Simulation summary

Compound  Symmetry  Method  Plasma frequency [eV]  Square root of the mean-square Fermi velocity [×10⁵ m/s]  ρ_0λ product [×10⁻¹⁶ Ω m²]  Minimum unscreened plasma frequency [eV]  Maximum plasma energy ħω_p [eV]  ρλ product along the best axis [×10⁻¹⁶ Ω m²]
Ti3Ni3PdAs4  Pm  r2SCAN meta-GGA  0.96  1.64  93.7  0.76  1.06  72.2
CaAu2Zn3  C2/m  r2SCAN meta-GGA  4.83  7.72  17.4  3.44  6.00  11.9